Simulation summary

europium dicarbide (EuC2) (space group I4/mmm, No. 139), neutral missing europium atom, simulation box of 24 atoms
functional: DFT-HSE06
density of states within about 0.4 eV of the Fermi energy: 0.374 states/eV per atom
spin polarization near the Fermi level: 91.35 %
total magnetization of the cell: 46.91 μB
largest on-site spin moment: 6.617 μB

Mg2La3Ag (space group P4/mmm, No. 123)
functional: HSEsol
density of states within about 0.4 eV of the Fermi energy: 0.812 states/eV per atom

HMnNiO3 (space group Cmc21)
functional: DFT-HSE06
theoretical largest gap near EF: 3.591 eV
theoretical gap between the highest occupied and lowest unoccupied levels: 3.591 eV
largest on-site spin moment: 3.453 μB

Pd6InSb (space group P4/mmm, No. 123), neutral indium-on-antimony antisite defect, simulation box of 32 atoms
functional: r2SCAN+SOC
density of states within about 0.4 eV of the Fermi energy: 0.546 states/eV per atom

ScBi2SbTe6 (space group Pm, No. 6), selenium substituting for tellurium (site 1 of 6), 1/24 substitution
functional: DFT (LDA)
remark: doubtful: it includes the strain energy of another functional's geometry
substitution energy E_sub: -0.36 eV

silver gallium ditelluride (AgGaTe2) (space group P21/c, No. 14), (100)-oriented surface, 7.6 Å thick film
functional: DFT-HSE06
E_surf: 0.04 J/m²

CoPt6Ni5 (space group Cmmm, No. 65), (010)-oriented surface, 11.4 Å thick film
functional: DFT-r2SCAN
E_surf: 2.27 J/m²

2H-barium nickel trioxide, iridium substituting for nickel, 1/6 substitution
functional: DFT-r2SCAN
theoretical largest gap near EF: 0.479 eV
theoretical gap between the highest occupied and lowest unoccupied levels: 0.479 eV

HfS (space group I41md), (110) surface, 3.6 Å film
functional: DFT-HSE06
remark: doubtful: it includes the strain energy of another functional's geometry
E_surf: 1.73 J/m²

MgTaRu2 (space group Fm-3m), (110) surface, 4.4 Å film
functional: DFT (LDA)
remark: doubtful: it includes the strain energy of another functional's geometry
E_surf: 2.45 J/m²

SiCO4 (space group P1, No. 1)
functional: DFT-r2SCAN
mass per unit volume: 2.425 g cm⁻³
mean nearest-neighbour (NN) spacing: 1.440 Å
a-axis length: 4.417 Å
b-axis length: 6.110 Å
c: 6.172 Å
mean bond length at the Si site for 4-fold coordination: 1.629 Å

Mo2SiGe3 (space group Cm, No. 8)
functional: DFT-HSE06
density of states within about 0.4 eV of the Fermi energy: 0.091 states/eV per atom